First-principles data

Compound & System & Method & Bader effective charge of rhodium in the ground state [e] & q_Bader(Rh) with the core hole (hole charge included) [e] \\
\hline
bare Rh(111) slab & surface Rh atom (bonded to 9 Rh, and to Ta of the adsorbate; level with the adsorbate-free surface's top heavy atom) beside intact adsorbed TaF5, coverage 1.01 per nm² & r2SCAN on r2SCAN+rVV10 geometries & -0.37 & -0.44 \\